First-principles data

[ZrF₅(H₂O)]− in water (octahedral, singlet) was studied in ωB97M-V/SMD//B3LYP-D4 with no outer waters, where its orbital energy of the HOMO equals -12.303 eV, its lowest unoccupied molecular orbital (LUMO) energy (state may be diffuse) equals 0.734 eV, its continuum solvation free energy ΔG_solv equals -282.9 kJ/mol and its electric dipole moment with respect to the center of mass equals 7.69 D.
[Zr(H₂PO₂)(OH)₃(H₂O)₂] dissolved in water (distorted octahedral, singlet, ligand bound by 1 O; ligand, in any protonation state: hypophosphite) was studied in ωB97M-V/SMD//B3LYP-D4 with no outer waters, where its orbital energy of the HOMO equals -10.598 eV, its lowest unoccupied molecular orbital (LUMO) energy (state may be diffuse) equals 0.627 eV, its continuum solvation free energy ΔG_solv equals -161.3 kJ/mol and its dipole moment equals 10.01 D.
[SbF₅]²⁻(aq) (distorted square pyramidal, singlet) was studied in ωB97M-V/SMD//B3LYP-D4 with no outer waters, where its orbital energy of the HOMO equals -8.857 eV, its lowest unoccupied molecular orbital (LUMO) energy (state may be diffuse) equals 1.324 eV, its continuum solvation free energy ΔG_solv equals -853.9 kJ/mol and its electric dipole moment with respect to the center of mass equals 5.19 D.
Within ωB97M-V/SMD//B3LYP-D4 with no outer waters, aqueous [Cu(C3H4N2)(OH)(H2O)3]⁺ (square pyramidal, doublet, ligand bound by 1 ring N, protonated at ring N; ligand, in any protonation state: imidazole) is found to have an orbital energy of the HOMO of -9.358 eV, a lowest unoccupied molecular orbital (LUMO) energy (state may be diffuse) of -0.244 eV, a continuum solvation free energy ΔG_solv of -307.6 kJ/mol and an electric dipole moment with respect to the center of mass of 6.32 D.
[Ti(H₂O)₇]⁴⁺ in aqueous solution (capped trigonal prismatic, singlet) was studied in ωB97M-V/SMD//B3LYP-D4 with no outer waters, where its orbital energy of the HOMO equals -13.579 eV, its lowest unoccupied molecular orbital (LUMO) energy (state may be diffuse) equals -2.742 eV, its continuum solvation free energy ΔG_solv equals -3389.5 kJ/mol and its electric dipole moment with respect to the center of mass equals 1.15 D.
the C₆H₁₆NO₃⁺ cation in water (singlet, protonated at alcohol O ×3 and amine N; ligand, in any protonation state: triethanolamine) was studied in ωB97M-V/SMD//B3LYP-D4 with no outer waters, where its orbital energy of the HOMO equals -10.685 eV, its lowest unoccupied molecular orbital (LUMO) energy (state may be diffuse) equals 0.927 eV, its continuum solvation free energy ΔG_solv equals -262.9 kJ/mol and its electric dipole moment with respect to the center of mass equals 4.44 D.
Within ωB97M-V/SMD//B3LYP-D4 with no outer waters, [Cu(OH)₄]²⁻(aq) (square planar, doublet) is found to have an orbital energy of the HOMO of -8.172 eV, a lowest unoccupied molecular orbital (LUMO) energy (state may be diffuse) of 0.916 eV, a continuum solvation free energy ΔG_solv of -952.6 kJ/mol and an electric dipole moment with respect to the center of mass of 0.04 D.
[MoO(O₂)₂(OH)]− in water (roughly pentagonal pyramidal, singlet, ligand bound by 4 O; ligand, in any protonation state: peroxide) was studied in ωB97M-V/SMD//B3LYP-D4 with no outer waters, where its orbital energy of the HOMO equals -9.580 eV, its lowest unoccupied molecular orbital (LUMO) energy (state may be diffuse) equals 0.814 eV, its continuum solvation free energy ΔG_solv equals -250.2 kJ/mol and its electric dipole moment with respect to the center of mass equals 2.64 D.
Within ωB97M-V/SMD//B3LYP-D4 with no outer waters, [Zr(O₂)(OH)₂(H₂O)₂] dissolved in water (roughly trigonal prismatic, singlet, ligand bound by 2 O; ligand, in any protonation state: peroxide) is found to have an orbital energy of the HOMO of -9.027 eV, a lowest unoccupied molecular orbital (LUMO) energy (state may be diffuse) of 0.571 eV, a continuum solvation free energy ΔG_solv of -215.8 kJ/mol and a dipole moment of 15.88 D.
aqueous-phase [Zn(C₃H₄N₂)(H₂O)₅]2+ (octahedral, singlet, ligand bound by 1 ring N, protonated at ring N; ligand, in any protonation state: pyrazole) was studied in ωB97M-V/SMD//B3LYP-D4 with no outer waters, where its orbital energy of the HOMO equals -9.912 eV, its lowest unoccupied molecular orbital (LUMO) energy (state may be diffuse) equals 0.317 eV, its continuum solvation free energy ΔG_solv equals -843.6 kJ/mol and its electric dipole moment with respect to the center of mass equals 11.44 D.
Within ωB97M-V/SMD//B3LYP-D4 with no outer waters, [MoF₄(H₂O)₂] dissolved in water (octahedral, triplet) (remark: a structure keeps a stray imaginary mode) is found to have an orbital energy of the HOMO of -9.219 eV, a lowest unoccupied molecular orbital (LUMO) energy (state may be diffuse) of -0.665 eV, a continuum solvation free energy ΔG_solv of -136.5 kJ/mol and a dipole moment of 2.34 D.
Within ωB97M-V/SMD//B3LYP-D4 with no outer waters, [Ir(NH₂OH)(H₂O)₅]3+ (solvent: water) (octahedral, singlet, ligand bound by 1 amine N, protonated at O on N; ligand, in any protonation state: hydroxylamine) is found to have an orbital energy of the HOMO of -10.647 eV, a lowest unoccupied molecular orbital (LUMO) energy (state may be diffuse) of 0.290 eV, a continuum solvation free energy ΔG_solv of -1932.2 kJ/mol and an electric dipole moment with respect to the center of mass of 2.27 D.